reaction Ru(hfac)(CO)* → Ru(hfac)* + CO* on Ru(0001), hfac: hexafluoroacetylacetonate
functional: harmonic transition-state theory on r2SCAN+rVV10//rev-vdW-DF2
remark: the same calculation in rev-vdW-DF2 missed its lab check on barriers
log10(kf/s⁻¹) at 200 °C: 9.8
log10(kf/s⁻¹) at 300 °C: 10.2
log10(kf/s⁻¹) at 400 °C: 10.5
log10(k_rev/s⁻¹) at 300 °C, per site at unit coverages: 9.9